the abstraction SiF4(g) + SiH3(g) → SiF3(g) + SiH3F(g) was studied in transition-state theory with Eckart tunneling on ωB97M-V//ωB97X-D3(BJ), where its base-10 logarithm of the limiting high-pressure rate constant k∞ in cm³ molecule⁻¹ s⁻¹ at 100 °C equals -29.0, its base-10 logarithm of the limiting high-pressure rate constant k∞ in cm³ molecule⁻¹ s⁻¹ at 200 °C equals -25.5, its base-10 logarithm of the limiting high-pressure rate constant k∞ in cm³ molecule⁻¹ s⁻¹ at 300 °C equals -23.2 and its base-10 logarithm of the limiting high-pressure rate constant k∞ in cm³ molecule⁻¹ s⁻¹ at 400 °C equals -21.5.
Within transition-state theory with Eckart tunneling on r²SCAN-D4//ωB97X-D3(BJ), the gas-phase protolysis Pt(MeCp)(CH3)3 + CH3OH → Pt(CH3O)(CH3)3 + MeCpH (MeCpH: 1-methylcyclopentadiene) (remark: the same calculation in ωB97M-V missed its lab check on rates) is found to have a base-10 logarithm of the limiting high-pressure rate constant k∞ in cm³ molecule⁻¹ s⁻¹ at 100 °C of -26.0, a base-10 logarithm of the limiting high-pressure rate constant k∞ in cm³ molecule⁻¹ s⁻¹ at 200 °C of -22.3, a base-10 logarithm of the limiting high-pressure rate constant k∞ in cm³ molecule⁻¹ s⁻¹ at 300 °C of -20.5 and a base-10 logarithm of the limiting high-pressure rate constant k∞ in cm³ molecule⁻¹ s⁻¹ at 400 °C of -19.6.
Within transition-state theory with Eckart tunneling on ωB97M-V//ωB97X-D3(BJ), the gas-phase reaction Hf(CH3O)(MeCp)2(CH3) + cyclo[OSiH2OSiH2] → Hf(OSiH2OSiH2OCH3)(MeCp)2(CH3) (second reactant: a molecular model of a siloxane ring of two Si; surface modeled: silica) (remark: not checked against measurements; in ωB97M-V at 300 °C it's limited by collisions, so only an upper bound; overstated, as the saddle lies below the reactants) is found to have a base-10 logarithm of the limiting high-pressure rate constant k∞ in cm³ molecule⁻¹ s⁻¹ at 100 °C of -9.6, a base-10 logarithm of the limiting high-pressure rate constant k∞ in cm³ molecule⁻¹ s⁻¹ at 200 °C of -9.5, a base-10 logarithm of the limiting high-pressure rate constant k∞ in cm³ molecule⁻¹ s⁻¹ at 300 °C of -9.5 and a base-10 logarithm of the limiting high-pressure rate constant k∞ in cm³ molecule⁻¹ s⁻¹ at 400 °C of -9.7.
Within transition-state theory with Eckart tunneling on PBE0-D3(BJ)//ωB97X-D3(BJ), the gas-phase protolysis Cu(hfac)(vtms) + HCl → Cu(vtms)Cl + Hhfac (Hhfac: hexafluoroacetylacetone (enol), hfac: hexafluoroacetylacetonate, vtms: vinyltrimethylsilane, SiC5H12) (remark: the same calculation in ωB97M-V missed its lab check on rates) is found to have a base-10 logarithm of the limiting high-pressure rate constant k∞ in cm³ molecule⁻¹ s⁻¹ at 100 °C of -13.8, a base-10 logarithm of the limiting high-pressure rate constant k∞ in cm³ molecule⁻¹ s⁻¹ at 200 °C of -13.8, a base-10 logarithm of the limiting high-pressure rate constant k∞ in cm³ molecule⁻¹ s⁻¹ at 300 °C of -13.8 and a base-10 logarithm of the limiting high-pressure rate constant k∞ in cm³ molecule⁻¹ s⁻¹ at 400 °C of -13.8.
Within transition-state theory with Eckart tunneling on PBE0-D3(BJ)//ωB97X-D3(BJ), the gas-phase reaction HfCpCl3 + SiCl(OSiH3)3 → HfCl4 + Si(OSiH3)3(cyclo[CHCHCHCHCH]) (second reactant: a molecular model of a chloride; surface modeled: silica) (remark: not checked against measurements) is found to have a base-10 logarithm of the limiting high-pressure rate constant k∞ in cm³ molecule⁻¹ s⁻¹ at 100 °C of -46.5, a base-10 logarithm of the limiting high-pressure rate constant k∞ in cm³ molecule⁻¹ s⁻¹ at 200 °C of -40.5, a base-10 logarithm of the limiting high-pressure rate constant k∞ in cm³ molecule⁻¹ s⁻¹ at 300 °C of -36.6 and a base-10 logarithm of the limiting high-pressure rate constant k∞ in cm³ molecule⁻¹ s⁻¹ at 400 °C of -33.7.
Within transition-state theory with Eckart tunneling on r²SCAN-D4//ωB97X-D3(BJ), the addition reaction RuO4 + H2 → RuO2(OH)2 in the gas phase (remark: not checked against measurements; may be far slower at low pressure) is found to have a base-10 logarithm of the limiting high-pressure rate constant k∞ in cm³ molecule⁻¹ s⁻¹ at 100 °C of -18.8, a base-10 logarithm of the limiting high-pressure rate constant k∞ in cm³ molecule⁻¹ s⁻¹ at 200 °C of -17.3, a base-10 logarithm of the limiting high-pressure rate constant k∞ in cm³ molecule⁻¹ s⁻¹ at 300 °C of -16.3 and a base-10 logarithm of the limiting high-pressure rate constant k∞ in cm³ molecule⁻¹ s⁻¹ at 400 °C of -15.6.
the gas-phase insertion Pt(CH3)3Cp + SiH2 → Pt(SiH2CH3)(CH3)2Cp was studied in transition-state theory with Eckart tunneling on PW6B95-D3(BJ)//ωB97X-D3(BJ) (remark: the same calculation in ωB97M-V missed its lab check on rates; may be far slower at low pressure), where its base-10 logarithm of the limiting high-pressure rate constant k∞ in cm³ molecule⁻¹ s⁻¹ at 100 °C equals -14.0, its base-10 logarithm of the limiting high-pressure rate constant k∞ in cm³ molecule⁻¹ s⁻¹ at 200 °C equals -14.2, its base-10 logarithm of the limiting high-pressure rate constant k∞ in cm³ molecule⁻¹ s⁻¹ at 300 °C equals -14.3 and its base-10 logarithm of the limiting high-pressure rate constant k∞ in cm³ molecule⁻¹ s⁻¹ at 400 °C equals -14.3.
Within transition-state theory with Eckart tunneling on ωB97M-V//ωB97X-D3(BJ), the gas-phase ligand exchange via proton transfer Zn(C2H5)2 + (CH3)2NNH2 → Zn(CH3N(CH3)NH)(C2H5) + C2H6 (remark: this method missed its lab check on rates) is found to have a base-10 logarithm of the limiting high-pressure rate constant k∞ in cm³ molecule⁻¹ s⁻¹ at 100 °C of -27.4, a base-10 logarithm of the limiting high-pressure rate constant k∞ in cm³ molecule⁻¹ s⁻¹ at 200 °C of -25.1, a base-10 logarithm of the limiting high-pressure rate constant k∞ in cm³ molecule⁻¹ s⁻¹ at 300 °C of -23.5 and a base-10 logarithm of the limiting high-pressure rate constant k∞ in cm³ molecule⁻¹ s⁻¹ at 400 °C of -22.3.
Within transition-state theory with Eckart tunneling on CCSD(T)//ωB97X-D3(BJ), IrH(CO)3 + H2 → IrH3(CO)3 (gas phase, oxidative addition) (remark: the same calculation in ωB97M-V missed its lab check on rates; may be far slower at low pressure; its basis overbinds saddles with such heavy atoms, so the barrier is probably too low) is found to have a base-10 logarithm of the limiting high-pressure rate constant k∞ in cm³ molecule⁻¹ s⁻¹ at 100 °C of -11.5, a base-10 logarithm of the limiting high-pressure rate constant k∞ in cm³ molecule⁻¹ s⁻¹ at 200 °C of -11.2, a base-10 logarithm of the limiting high-pressure rate constant k∞ in cm³ molecule⁻¹ s⁻¹ at 300 °C of -11.0 and a base-10 logarithm of the limiting high-pressure rate constant k∞ in cm³ molecule⁻¹ s⁻¹ at 400 °C of -10.9.
Within transition-state theory with Eckart tunneling on CCSD(T)//ωB97X-D3(BJ), the gas-phase ligand exchange Ga(CH3)3 + SiH2Cl2 → GaH(CH3)2 + SiHCl2CH3 (remark: not checked against measurements; its basis overbinds saddles with such heavy atoms, so the barrier is probably too low) is found to have a base-10 logarithm of the limiting high-pressure rate constant k∞ in cm³ molecule⁻¹ s⁻¹ at 100 °C of -27.9, a base-10 logarithm of the limiting high-pressure rate constant k∞ in cm³ molecule⁻¹ s⁻¹ at 200 °C of -25.2, a base-10 logarithm of the limiting high-pressure rate constant k∞ in cm³ molecule⁻¹ s⁻¹ at 300 °C of -23.4 and a base-10 logarithm of the limiting high-pressure rate constant k∞ in cm³ molecule⁻¹ s⁻¹ at 400 °C of -22.1.
Within transition-state theory with Eckart tunneling on PBE0-D3(BJ)//ωB97X-D3(BJ), the gas-phase reaction CoCp2 + Si(OH)(NH2)3 → Co(OSi(NH2)3)Cp + CpH (second reactant: a molecular model of a silanol on nitride; surface modeled: silicon nitride) (remark: not checked against measurements; another of the model's groups binds in the highest saddle, which may lie too low; needs a change of spin, so may be far slower) is found to have a log₁₀ of the high-pressure limiting rate coefficient in cm³ molecule⁻¹ s⁻¹ for the quartet channel at 100 °C of -19.8, a log₁₀ of the high-pressure limiting rate coefficient in cm³ molecule⁻¹ s⁻¹ for the quartet channel at 200 °C of -18.8, a log₁₀ of the high-pressure limiting rate coefficient in cm³ molecule⁻¹ s⁻¹ for the quartet channel at 300 °C of -18.1 and a log₁₀ of the high-pressure limiting rate coefficient in cm³ molecule⁻¹ s⁻¹ for the quartet channel at 400 °C of -17.6.
Within transition-state theory with Eckart tunneling on ωB97M-V//ωB97X-D3(BJ), the gas-phase ligand exchange via proton transfer MoF6 + (CH3)2NNH2 → Mo(CH3N(CH3)NH)F5 + HF (remark: this method missed its lab check on rates) is found to have a base-10 logarithm of the limiting high-pressure rate constant k∞ in cm³ molecule⁻¹ s⁻¹ at 100 °C of -20.0, a base-10 logarithm of the limiting high-pressure rate constant k∞ in cm³ molecule⁻¹ s⁻¹ at 200 °C of -19.1, a base-10 logarithm of the limiting high-pressure rate constant k∞ in cm³ molecule⁻¹ s⁻¹ at 300 °C of -18.4 and a base-10 logarithm of the limiting high-pressure rate constant k∞ in cm³ molecule⁻¹ s⁻¹ at 400 °C of -17.9.
Within transition-state theory with Eckart tunneling on ωB97M-V//ωB97X-D3(BJ), the gas-phase protolysis Rh(C2H4)2Cp + HCOOH → Rh(C2H4)2(HCOO) + CpH (remark: this method missed its lab check on rates; part of the path wasn't followed, so the barrier may be higher) is found to have a base-10 logarithm of the limiting high-pressure rate constant k∞ in cm³ molecule⁻¹ s⁻¹ at 100 °C of -30.9, a base-10 logarithm of the limiting high-pressure rate constant k∞ in cm³ molecule⁻¹ s⁻¹ at 200 °C of -27.7, a base-10 logarithm of the limiting high-pressure rate constant k∞ in cm³ molecule⁻¹ s⁻¹ at 300 °C of -25.5 and a base-10 logarithm of the limiting high-pressure rate constant k∞ in cm³ molecule⁻¹ s⁻¹ at 400 °C of -24.0.
Within transition-state theory with Eckart tunneling on ωB97M-V//ωB97X-D3(BJ), the gas-phase abstraction Pt(acac)2 + OH → Pt(CH3C(O)CHC(CH2)O)(acac) + H2O (acac: acetylacetonate) (remark: not checked against measurements) is found to have a base-10 logarithm of the limiting high-pressure rate constant k∞ in cm³ molecule⁻¹ s⁻¹ at 100 °C of -12.7, a base-10 logarithm of the limiting high-pressure rate constant k∞ in cm³ molecule⁻¹ s⁻¹ at 200 °C of -12.7, a base-10 logarithm of the limiting high-pressure rate constant k∞ in cm³ molecule⁻¹ s⁻¹ at 300 °C of -12.6 and a base-10 logarithm of the limiting high-pressure rate constant k∞ in cm³ molecule⁻¹ s⁻¹ at 400 °C of -12.5.
Within transition-state theory with Eckart tunneling on r²SCAN-D4//ωB97X-D3(BJ), the gas-phase reaction HfCp2Cl2 + SiH3NHSiH3 → Hf(N(SiH3)2)CpCl2 + CpH (second reactant: a molecular model of an imide bridge; surface modeled: silicon nitride) (remark: not checked against measurements) is found to have a base-10 logarithm of the limiting high-pressure rate constant k∞ in cm³ molecule⁻¹ s⁻¹ at 100 °C of -31.7, a base-10 logarithm of the limiting high-pressure rate constant k∞ in cm³ molecule⁻¹ s⁻¹ at 200 °C of -28.5, a base-10 logarithm of the limiting high-pressure rate constant k∞ in cm³ molecule⁻¹ s⁻¹ at 300 °C of -26.4 and a base-10 logarithm of the limiting high-pressure rate constant k∞ in cm³ molecule⁻¹ s⁻¹ at 400 °C of -24.8.
the gas-phase reaction Si(OCH3)3(CH2CH2CH3) + Si(OH)3(Si(OH)3) → Si(OCH3)2(Si(OH)3)(CH2CH2CH3) + Si(OH)3(OCH3) (second reactant: a molecular model of an oxygen vacancy, which is an Si-Si bond; surface modeled: silica) was studied in transition-state theory with Eckart tunneling on ωB97M-V//ωB97X-D3(BJ) (remark: not checked against measurements), where its base-10 logarithm of the limiting high-pressure rate constant k∞ in cm³ molecule⁻¹ s⁻¹ at 100 °C equals -35.6, its base-10 logarithm of the limiting high-pressure rate constant k∞ in cm³ molecule⁻¹ s⁻¹ at 200 °C equals -32.1, its base-10 logarithm of the limiting high-pressure rate constant k∞ in cm³ molecule⁻¹ s⁻¹ at 300 °C equals -29.7 and its base-10 logarithm of the limiting high-pressure rate constant k∞ in cm³ molecule⁻¹ s⁻¹ at 400 °C equals -28.0.